Computed values

Q: What does EV93 give for a (110)-oriented surface of Cs3BAs2 (space group C2/c) (6.7 Å thin film)?
A: The ionization energy is 2.06 eV.